First-principles data

At the DFT-HSE06 level, the (101) face of Mg₂Pt₄Pd₂B in I4/mmm, tetragonal (film thickness 18.6 Å) shows a vacuum work function of 4.81 eV. According to DFT-PBEsol, the (110) face of HfZrAuAg in P4mm, tetragonal (film thickness 9.8 Å) has a theoretical E_g of 0.00 eV. At the DFT-r2SCAN level, the (112̄0) face of Pb₄SnS₂Se₃ in R3̄m, rhombohedral (film thickness 6.4 Å) shows a theoretical E_g of 0.22 eV. At the DFT-r2SCAN level, S at the C position (S_C) in aluminum tetraoxycarbide in Cmc2₁, orthorhombic (substitution level 1/4) shows an energy of substitution of 3.19 eV. According to N12, Zn2GaMg in P-1 has an electronic DOS in a window of about ±0.4 eV centered on the Fermi energy of 0.320 states/eV per atom. According to r2SCAN+SOC, the (112̄0) face of Sc₄Ag₂ZnGa in R3̄m, rhombohedral (film thickness 7.1 Å) (remark: doubtful: it includes the strain energy of another functional's geometry) has a surface formation energy of 1.33 J m-2. At the LDA+U level, a (10-10) film of WTi₂O₆ (thickness ≈ 13 Å, indices referred to the ordered cell, Nb substituted for the outermost Ti) shows a vacuum work function of 3.82 eV. At the DFT-r2SCAN level, the (010) surface of ZrMoGe in Pnma (7.1 Å film) shows a vacuum work function of 3.87 eV. According to DFT-HSE06, the (112̄0) face of TaMo₆ in R3̄, rhombohedral (film thickness 11.8 Å) (remark: doubtful: it includes the strain energy of another functional's geometry) has a surface formation energy of 3.50 J m-2. At the DFT-PBEsol level, Ta₅Nb₄Pd in P4/mmm, tetragonal shows an electronic DOS in a window of about ±0.4 eV centered on the Fermi energy of 1.106 states/eV per atom. At the DFT-r2SCAN level, Nb₂WSe₂Te₄ in P3m1, trigonal shows an electronic DOS in a window of about ±0.4 eV centered on the Fermi energy of 0.582 states/eV per atom. At the PET-OMat-S (machine-learned potential) level, La₂Pd₄InAl in P3̄m1, trigonal shows an elastic stiffness c44 of 25.83 GPa, a ν_H of 0.343, a polycrystalline longitudinal sound velocity of 3.823 km/s, a polycrystalline shear wave velocity of 1.868 km/s and a Debye temperature from elastic constants of 223.6 K.